Compound, Case, Method, Remark, Conduction band minimum below the vacuum level [eV]
HfZrTiSe6, "sheet, +2.4% biaxial strain in its plane", r²SCAN, -, 5.39
ZrSSe, freestanding sheet, PBE+SOC, -, 5.17
copper tungsten sulfide, "freestanding sheet, +4% in-plane uniaxial strain perpendicular to the shortest lattice vector", GGA-PBEsol, -, 4.22
CrI3, "sheet, +0.75% biaxial strain in its plane", GGA-PBE, -, 4.19
ordered GaTeCl0.5I0.5, freestanding sheet, PW91, doubtful, 4.01
ordered SnS0.5Se0.5, "freestanding sheet, uniaxial ε = +2.4% along the shortest lattice translation", SCAN, doubtful, 3.38
ordered W0.5Mo0.5Se2, "freestanding sheet, isotropic in-plane strain of -0.5%", GGA-PBEsol, -, 3.69
Bi2GaSbTe6, sheet, HSE, -, 4.65
ordered Sb2Se1.5Te1.5, "freestanding sheet, isotropic in-plane strain of -3%", LDA, -, 4.49
silicon phosphide, "freestanding sheet, isotropic in-plane strain of +2%", LDA, -, 4.37
platinum disulfide, "freestanding sheet, isotropic in-plane strain of +4%", GGA-PBE, -, 4.80
PtZrTiS6, "freestanding sheet, isotropic in-plane strain of +0.75%", HSE, -, 5.03
SnCdSSe, freestanding sheet, GGA-PBE, -, 3.69
Y2OSe2, "freestanding sheet, constrained to the Bi2OSe2 lattice", GGA-PBE, -, 4.30
SbOBr, sheet, revPBE, -, 4.71
WMoTe4, "sheet, -1.2% biaxial strain in its plane", LDA+SOC, -, 3.88
molybdenum dioxide, "freestanding sheet, isotropic in-plane strain of +1%", GGA-PBEsol, -, 5.78
SnSeS, freestanding sheet, RPBE, -, 5.25
GeSb2Se2Te2, "freestanding sheet, +2% in-plane uniaxial strain perpendicular to the shortest lattice vector", LDA, doubtful, 4.50
HfSnS2Se2, "freestanding sheet, -1.5% in-plane uniaxial strain perpendicular to the shortest lattice vector", HSE, doubtful, 6.06
ordered Mo0.5W0.5S2, freestanding sheet, rSCAN, -, 4.17
HfPtSSe3, "freestanding sheet, isotropic in-plane strain of +1%", GGA-PBE, doubtful, 4.77
ordered InSe0.5S0.5, freestanding sheet, GGA-PBE, doubtful, 4.48
Hf2SnS3Se3, sheet, HSE06@PBE, -, 5.16